{"compound": "a regular Si-O bond near the interface of SiO2 on the polar faces of 4H-SiC", "system": "1.7 Å into the amorphous SiO2 from interface 1, the Si face, (0001), of 4H-SiC against SiO2, total charge 0, reaction: among the atoms of Si-O + HF, a step that breaks F-H and forms Si-F and O-H", "method": "r2SCAN+rVV10", "remark": "one path at one site in one model; not checked against measurements", "reaction energy (final less initial state) [eV]": 0.90}